Computed values

1. Zr8Sb (space group I4/mmm): r²SCAN Zr 4d partial density of states at the Fermi level per eV per Zr atom 0.92, Sb 5s partial density of states at the Fermi level per eV per Sb atom 0.026, Sb 5p partial density of states at the Fermi level per eV per Sb atom 0.17
2. Y5RhAu2 (space group Pbam): r²SCAN B0 72 GPa
3. trigonal ordered Mg0.5Zn0.5RhGa (space group No. 164): r²SCAN electron occupation of the 4p subshell per gallium atom 2.6, DOS-weighted average of E − EF over occupied Ga 4p states -3.78 eV
4. monoclinic thallium bismuth plutonium telluride Tl3Bi2PuTe6 (space group No. 12): r2SCAN+rVV10 hole effective mass at 10° from the normal to the ab plane 0.53 m0, effective mass of holes at 10° to the a-axis 1.0 m0, mh* along b 1.1 m0